First-principles data

Calculations on the gas-phase oxidative addition Ni(PF3)3 + NH3 → NiH(NH2)(PF3)3 with r2SCAN-D4//ωB97X-D3(BJ) (remark: the same calculation in ωB97M-V missed its lab check on activation energies) yield a ΔH‡(298 K) relative to separated reactants on the triplet surface of 240.1 kJ mol⁻¹.
Calculations on the gas-phase oxidative addition MoCp2 + CH4 → MoH(CH3)Cp2 with PBE0-D3(BJ)//ωB97X-D3(BJ) (remark: the same calculation in ωB97M-V missed its lab check on activation energies) yield a ΔH‡ (298 K, singlet path, vs. separated reactants) of 51.8 kJ mol⁻¹.